First-principles data

CaPd2Au4 intermetallic (space group I4/mmm), (101) surface, 12.7 Å film by DFT-LDA (remark: doubtful: it includes the strain energy of another functional's geometry) → surface energy 1.46 J/m²
fergusonite GdTaO4 (space group C2/c), N atom occupying an O lattice site (3-fold site), 1 in 16 by PBE0 → calculated gap between filled and empty levels 3.130 eV, net spin moment of the cell 29 μB, largest spin moment on one atom 6.945 μB
TaNi2Te2 (tantalum nickel telluride) (space group Pnma), freestanding sheet, 1 layer by HSE12s → density of states within about 0.2 eV of the Fermi level 0.320 states/eV per atom
MgZnO2 (magnesium zinc oxide) (space group I-42d), neutral missing Mg atom, under +0.75% of biaxial strain in the (001) plane, 32-atom cell by DD-RSH-CAM (remark: doubtful) → calculated widest gap near the Fermi level 2.494 eV, calculated gap between filled and empty levels 2.494 eV [expt.: Mg0.5Zn0.5O (alloy): band gap = 4.5 eV (film, metastable solid solution)]
Ag8Al intermetallic (space group I4/mmm), (001) surface, 4.1 Å film by r2SCAN meta-GGA → mean distance to the nearest neighbour 2.774 Å, distance between the film's outermost nuclei 2.084 Å, shortest distance between two atoms 2.727 Å
Y2AlCoIr2 intermetallic (space group C2/m) by MACE-MPA-0 (machine-learned potential) → volume 17.6 Å³ per atom
W3MoS2Se6 (space group P-6m2), I substituting for S, 1 in 6 by r2SCAN+D3(BJ) → lattice constant a 3.274 Å, lattice constant c 26.13 Å, mean distance from the doped site to its 3 nearest neighbours 2.814 Å, change in volume per atom 1.868 %
BaNb2O6 (barium niobium oxide) (space group Pbam), Pb atom occupying a Nb lattice site, 12.5% Pb by r2SCAN meta-GGA → lattice constant a 6.155 Å, lattice constant b 10.53 Å, lattice constant c 3.935 Å, mean distance from the doped site to its 6 nearest neighbours 2.153 Å, change in volume per atom 1.977 %
Sc6Au5Ga (space group C2/m), neutral N interstitial, 36-atom cell by HSE06 hybrid DFT → density of states within about 0.4 eV of the Fermi level 0.452 states/eV per atom
Zr3Ta2C5 (zirconium tantalum carbide) (space group C2/m), (100) surface, 18.7 Å film by AM05 → work function 4.17 eV
Ir2Zn2Ga intermetallic (space group P4/mbm), Al atom occupying a Zn lattice site, 1 in 12 by HSE06 hybrid DFT → substitution energy -0.83 eV
Ir4Bi3SbSe4 (space group R3) by HSE06 hybrid DFT → calculated band gap 1.31 eV